{"formula": "amorphous InGaZnO₄ cooled from the melt at 3 K/ps", "case": "O atom (bonded to 3 In and 1 Zn at 1.97 to 2.22 Å), pristine, quenched model 7", "xc": "DFT-r2SCAN", "remark": "such values missed their lab check; a learned potential made the glass", "¹⁷O quadrupole coupling C_Q (eQV_zz/h) [MHz]": 1.73, "asymmetry parameter η of the electric field gradient tensor": 0.54}
{"formula": "amorphous InGaZnO_x (In/Ga/Zn molar ratio 1/1/2)", "case": "O atom (bonded to 1 In, 1 Ga and 1 Zn at 1.82 to 2.08 Å), pristine, quenched model 1", "xc": "LAK on r2SCAN geometries", "remark": "such values missed their lab check; a learned potential made the glass", "¹⁷O quadrupole coupling C_Q (eQV_zz/h) [MHz]": 4.55}
{"formula": "amorphous In-Ga-Zn oxide (In:Ga:Zn = 1:3:2)", "case": "O atom (bonded to 1 In, 1 Ga and 1 Zn; 1.63 Å from the defect) at interstitial H (charge -1; as a hydroxyl; nearest metals Ga at 2.4 Å, Ga at 2.5 Å, Zn at 2.6 Å, Zn at 2.7 Å and In at 2.8 Å)", "xc": "HSE06 on r2SCAN geometries", "remark": "such values missed their lab check; a learned potential made the glass; metals trap two of the electrons, and in HSE06 such forms are almost never as stable as charge +1", "¹⁷O quadrupole coupling C_Q (eQV_zz/h) [MHz]": -4.73}
{"formula": "glassy Ga₂O₃", "case": "O atom (bonded to 3 Ga at 1.83 to 2.02 Å), pristine, quenched model 2", "xc": "DFT-r2SCAN", "remark": "such values missed their lab check; a learned potential made the glass", "¹⁷O quadrupole coupling C_Q (eQV_zz/h) [MHz]": 5.79, "asymmetry parameter η of the electric field gradient tensor": 0.39}
{"formula": "amorphous InGaZnO_x (In/Ga/Zn molar ratio 1/3/6)", "case": "O atom (bonded to 2 In and 2 Zn; 3.16 Å from the defect) at an O vacancy (charge 0; the missing O was bonded to 2 In, 1 Ga and 1 Zn; nearest metals Zn at 1.8 Å, In at 1.8 Å, Ga at 2.3 Å, In at 2.6 Å and Zn at 3.3 Å)", "xc": "LAK on r2SCAN geometries", "remark": "such values missed their lab check; a learned potential made the glass; it may ionize in a larger cell", "¹⁷O quadrupole coupling C_Q (eQV_zz/h) [MHz]": -1.13}
{"formula": "amorphous In-Zn oxide (In:Zn = 1:3)", "case": "O atom (bonded to 1 In and 3 Zn; 3.77 Å from the defect) at interstitial H (charge -1; as H on metal; nearest metals Zn at 1.6 Å, Zn at 1.9 Å, In at 2.9 Å, Zn at 3.0 Å and Zn at 3.0 Å)", "xc": "LAK on r2SCAN geometries", "remark": "such values missed their lab check; a learned potential made the glass; usually not the lowest form at this charge", "¹⁷O quadrupole coupling C_Q (eQV_zz/h) [MHz]": 1.98}
{"formula": "amorphous In-Ga-Zn oxide (In:Ga:Zn = 3:1:2)", "case": "O atom (neighbours Zn at 1.89 Å (which has 5 O), Ga at 2.01 Å (5 O), In at 2.13 Å (5 O), Ga at 2.13 Å (5 O); 3.83 Å from the defect) at an O vacancy holding two H (charge 0; as two H on metals; the missing O was bonded to 2 In and 1 Ga; nearest metals In at 1.8 Å, Ga at 2.1 Å, In at 2.4 Å, Ga at 3.1 Å and Zn at 3.4 Å)", "xc": "HSE06 on r2SCAN geometries", "remark": "such values missed their lab check; a learned potential made the glass; includes a lasting rearrangement of the glass", "¹⁷O quadrupole coupling C_Q (eQV_zz/h) [MHz]": 2.80, "asymmetry parameter η of the electric field gradient tensor": 0.45}
{"formula": "amorphous indium gallium oxide with an atomic In:Ga ratio of 1:1", "case": "O atom (bonded to 4 In; 3.66 Å from the defect) at an O vacancy holding two H (charge +2; as one H on metal and a hydroxyl; the missing O was bonded to 2 In and 1 Ga; nearest metals Ga at 1.9 Å, In at 2.3 Å, In at 2.3 Å, Ga at 3.6 Å and In at 3.7 Å)", "xc": "LAK on r2SCAN geometries", "remark": "such values missed their lab check; a learned potential made the glass", "¹⁷O quadrupole coupling C_Q (eQV_zz/h) [MHz]": -3.04}
{"formula": "amorphous indium zinc oxide with an atomic In:Zn ratio of 1:5", "case": "O atom (neighbours Zn at 1.93 Å (which has 4 O), Zn at 1.96 Å (4 O), In at 2.12 Å (5 O); 2.46 Å from the defect) at interstitial H (charge -1; as H on metal; nearest metals Zn at 1.6 Å, Zn at 1.7 Å, Zn at 2.7 Å, Zn at 2.8 Å and In at 2.8 Å)", "xc": "HSE06 on r2SCAN geometries", "remark": "such values missed their lab check; a learned potential made the glass; usually not the lowest form at this charge", "¹⁷O quadrupole coupling C_Q (eQV_zz/h) [MHz]": 2.42, "asymmetry parameter η of the electric field gradient tensor": 0.89}
{"formula": "amorphous gallium zinc oxide with an atomic Ga:Zn ratio of 2:1", "case": "O atom (bonded to 2 Ga and 1 Zn; 3.42 Å from the defect) at an O vacancy holding one H (charge -1; as H on metal; the missing O was bonded to 2 Ga and 1 Zn; nearest metals Ga at 1.4 Å, Zn at 1.5 Å, Ga at 2.1 Å, Zn at 3.1 Å and Ga at 3.3 Å)", "xc": "DFT-r2SCAN", "remark": "such values missed their lab check; a learned potential made the glass; metals trap two of the electrons, and in HSE06 such forms are almost never as stable as charge +1", "¹⁷O quadrupole coupling C_Q (eQV_zz/h) [MHz]": 5.48, "asymmetry parameter η of the electric field gradient tensor": 0.73}
{"formula": "amorphous InGaZnO_x (In/Ga/Zn molar ratio 2/1/3)", "case": "O atom (bonded to 1 In and 3 Zn at 1.92 to 2.11 Å), pristine, quenched model 2", "xc": "DFT-r2SCAN", "remark": "such values missed their lab check; a learned potential made the glass", "¹⁷O quadrupole coupling C_Q (eQV_zz/h) [MHz]": 2.22, "asymmetry parameter η of the electric field gradient tensor": 0.32}
{"formula": "amorphous InGaZnO_x (In/Ga/Zn molar ratio 2/1/1)", "case": "O atom (bonded to 3 In and 1 Ga at 1.88 to 2.65 Å), pristine, quenched model 6", "xc": "DFT-r2SCAN", "remark": "such values missed their lab check; a learned potential made the glass", "¹⁷O quadrupole coupling C_Q (eQV_zz/h) [MHz]": 2.83, "asymmetry parameter η of the electric field gradient tensor": 0.72}